Calculated properties

Task: estimate the RPBE ΔSCF on r²SCAN+rVV10 geometries result for a C atom (in C5H5; bonded to H and 2 C, and to W of the surface; C-C 1.47 to 1.49 Å, C-surface W 2.14 Å; one of 2 alike) of the adsorbed product of the step RuCp2 → Ru(C5H5)* + C5H5* on adsorbate-free W(110) (adsorption density 0.88 nm⁻²) (remark: not checked against measurements; the product may have lower forms).
Answer: C 1s CLS (reference: C bonded to H, 2 C and Ru in RuCp2 gas, adsorbate-free surface WF added) -1.65 eV

Q: What does DFT (r2SCAN) give for the 96 O atoms in amorphous phase of In-Ga-Zn-O with 1:3:2 cation stoichiometry (pristine, quenched model 2) (remark: such values missed their lab check; a learned potential made the glass)?
A: The ¹⁷O C_Q magnitude averaged over all sites is 4.28 MHz, the ⟨abs(C_Q)⟩ of ¹⁷O over the 67 sites with 3 metal–O bonds each is 4.93 MHz and the ⟨abs(C_Q)⟩ of ¹⁷O over the 29 sites with 4 metal–O bonds each is 2.76 MHz.

Task: estimate the r²SCAN+rVV10 result for the reaction Si-H* + GaMe3 → Si-GaMe2* + CH4 (ligand exchange on a hydrogen-ended surface) on H:Si₀.₅Ge₀.₅(100)-2×1 (two H per dimer, one on each atom) (A = 1.22 nm² per surface cell) (remark: one random arrangement of the alloy).
Answer: transition-state interatomic distance of the H–C bond made in the reaction 1.57 Å, transition-state interatomic distance of the Ga–Si bond made in the reaction 2.69 Å, d(Si–H) at the TS (bond cleaved) 1.85 Å, d(Ga–C) at the TS (bond cleaved) 2.17 Å and lower bound on ν_imag at the transition state 1114 1/cm

Q: What does ωB97M-V/SMD//B3LYP-D4 with 12 explicit outer waters give for the dissociation of [Co(OH)₂(H₂O)₄]⁺ into [Co(OH)₃(H₂O)₃] and H⁺ in aqueous solution (remark: this method missed its lab check; the method's mean absolute error on like measurements is 1.6 log units)?
A: The acid ionization constant (pK_a) at 25 °C is 5.6 and the standard reaction free energy ΔG° at 25 °C is 32.2 kJ/mol.